First-principles data

Compound & Symmetry & Case & Theory & Remark & DOS near E$_F$ (about ±0.4 eV) [states/eV per atom] & Spin polarisation of the electronic states near the Fermi level [%] & Maximum site-projected spin moment [Bohr magnetons] \\
\hline
triclinic Mn$_3$OF$_5$ & P$\bar{1}$, #2 & +4.5% equibiaxial strain in (001) & PBE & not the ground state & 0.177 & 100 & 4.585 \\